{"compound": "AuPd", "space_group": "Pmmn", "method": "vdW-DF3-opt2", "remark": "doubtful: the average over energy may be far from the value at the Fermi level itself, and can even change the other way", "density of states N(E) averaged over approximately EF ± 0.2 eV [states/eV per atom]": 0.968, "Fermi-surface average of vF [10⁵ m/s]": 3.154}
{"compound": "tetragonal CuHf2Zr3", "space_group": "P4/mmm", "method": "r²SCAN", "mass density [g/cc]": 9.151, "average nearest-neighbor distance [Å]": 3.001, "cell parameter a [Å]": 3.180, "lattice constant c [Å]": 12.45, "⟨d⟩ from the Cu site to its 12 NNs [Å]": 2.964}